Computed values

r²SCAN run on β-gallia (space group C2/m, No. 12), oxygen vacancy next to beryllium on the gallium site, q = +1, Ga (4-fold) and O (3-fold) sites, Cs symmetry finished: average distance between the defect Be atom and 3 neighboring O atoms = 1.568 Å, net spin magnetic moment = 0 Bohr magnetons